compound & space group & system & functional & remark & result \\
\hline
TaNbCo & No. 69 & - & SevenNet-l3i5 (machine-learned potential) & without LO-TO splitting & highest Γ-point phonon frequency 253 cm⁻¹ \\
Ga$_3$NP$_2$ & No. 119 & -1% uniaxial strain along [001] & CHGNet 0.3.0+D3(BJ) (machine-learned potential) & - & volume 16.9 Å³/atom \\